## β-zinc(II) oxalate, Ga_Zn defect, 1 in every 6 substituted
LDA results
remark: doubtful: it includes the strain energy of another functional's geometry
ΔE_sub: 0.78 eV

## L12 AuCu3, Ni_Au defect, 1 in every 8 substituted
LDA results
remark: doubtful: it includes the strain energy of another functional's geometry
ΔE_sub: 0.17 eV

## MoNi2Si2 (space group No. 127), Zn_Si defect, 1 in every 12 substituted
PBEsol results
ΔE_sub: 1.16 eV

## Rb2SeBr4 (space group No. 139), Te_Br defect, 1 in every 16 substituted
LDA results
remark: doubtful: it includes the strain energy of another functional's geometry
ΔE_sub: 2.29 eV

## Cd4Zn2STe5 (space group Cm), Sb substituting for Te (site 1 of 5), 1 in 15
r²SCAN+rVV10 results
ΔE_sub: 1.80 eV

## Li2Ti6O13 (lithium hexatitanate) (space group No. 12), Sn_Ti defect (site 2 of 3), 1 in every 12 substituted
HSE06 results
remark: doubtful: the cell isn't fully relaxed
ΔE_sub: 5.28 eV

## tetragonal scheelite bismuth vanadium tetraoxide (space group No. 88), Cr_V defect, 1 in every 4 substituted
r²SCAN+rVV10 results
ΔE_sub: 2.63 eV

## PtPd9Au2 (space group P4/mmm), In substituting for Pd (site 2 of 4), 1 in 18
r2SCAN results
ΔE_sub: -1.81 eV

## chalcopyrite copper aluminium ditelluride, Ru_Cu defect, 1 in every 8 substituted
PBEsol results
ΔE_sub: 2.54 eV

## LuAgSn (space group P31m), Bi substituting for Sn (next to 3 Ag and 6 Lu), 1 in 9
PET-MAD-S 1.6 (machine-learned potential) results
ΔE_sub: 0.27 eV

## CsCeCuS3 (space group No. 63), Th_Ce defect, 1 in every 6 substituted
r2SCAN results
ΔE_sub: -0.53 eV

## La4Cu2O (space group No. 139), S_O defect, 1 in every 5 substituted
SevenNet-0 (machine-learned potential) results
ΔE_sub: 3.08 eV

## PdSe6Br2 (space group No. 2), Te_Br defect, 1 in every 6 substituted
LDA results
remark: doubtful: it includes the strain energy of another functional's geometry
ΔE_sub: 1.10 eV

## ordered Sn0.5Ge0.5 (space group No. 2), Sb_Sn defect (site 2 of 3), 1 in every 12 substituted
PBEsol results
ΔE_sub: 0.42 eV

## La2IrPd (space group Fm-3m), Ni substituting for Ir, 1 in 8
MACE-MPA-0 (machine-learned potential) results
ΔE_sub: 0.90 eV

## cubic pyrochlore calcium pyroniobate, Cu_Ca defect, 1 in every 8 substituted
MACE-MPA-0 (machine-learned potential) results
ΔE_sub: 6.50 eV

## rhombohedral silver fulminate (AgNCO), Cu_Ag defect, 1 in every 6 substituted
r2SCAN results
ΔE_sub: -0.25 eV

## Rb2SrCdAs2 (space group No. 115), In_Cd defect, 1 in every 4 substituted
PET-OMat-S (machine-learned potential) results
ΔE_sub: 0.15 eV

## Ni2In3 (space group P-3m1), W substituting for Ni, 1 in 12
r2SCAN results
remark: doubtful
ΔE_sub: 2.91 eV

## ordered W0.5Mo0.5S0.5Se1.5 (space group No. 25), Cl_S defect, 1 in every 8 substituted
mBEEF results
remark: doubtful: it includes the strain energy of another functional's geometry
ΔE_sub: 1.22 eV

## In2GaAs2Sb (space group Pmm2), Al substituting for Ga (next to 4 As), 1 in 4
mBEEF results
remark: doubtful: it includes the strain energy of another functional's geometry
ΔE_sub: -0.50 eV

## Cr5Al8 (space group R3m), Ge substituting for Al (next to 9 Al and 3 Cr), 1 in 16
r2SCAN results
remark: doubtful
ΔE_sub: 0.77 eV

## ordered Cd0.125Hg0.375Zn0.5Te (space group No. 25), Al_Hg defect (site 2 of 2), 1 in every 6 substituted
r²SCAN+SOC results
remark: doubtful: it includes the strain energy of another functional's geometry
ΔE_sub: 0.26 eV

## ordered In0.5Al2.5N2P (space group No. 8), Fe_Al defect (site 3 of 5), 1 in every 15 substituted
HSE06 results
remark: doubtful: it includes the strain energy of another functional's geometry
ΔE_sub: 1.35 eV